- Ba2ZrTiO6 (Fm-3m), at 10 GPa: LDA calculated min. direct gap 2.370 eV
- Sn₂SSe, 2D sheet, with the lattice vectors of Ge₂SSe: PBE calculated min. direct gap 1.264 eV